Within r²SCAN+rVV10, the reaction O-H* + InCl3 → O-InCl2* + HCl (first ligand exchange) on (101) face of α-cristobalite (SiO2) bearing 4.9 single silanols (≡Si–OH) per square nanometre (cell area 1.63 nm²) is found to have a length of the new indium–oxygen bond in the reaction product of 1.99 Å. Within r²SCAN+rVV10, the reaction O-H* + InMe2(dmp) → O-InMe(dmp)* + CH4 (first ligand exchange; dmp = 3-dimethylaminopropyl) on hydroxylated β-Ga2O3(010) with 5.8 terminal and 5.8 bridging OH/nm² (1.37 nm² supercell) (remark: other bonds change too) is found to have a r(In-O), bond formed, in the product geometry of 2.39 Å. Within r²SCAN+rVV10, the reaction OH* + MeSO3H → O3SMe* + H2O (surface group's replacement) on bixbyite In2O3(111) with a bridging hydroxyl coverage of 3.4 OH/nm² (1.78 nm² supercell) (remark: the product isn't quite the equation's) is found to have a r(In-O), bond formed, in the product geometry of 2.32 Å.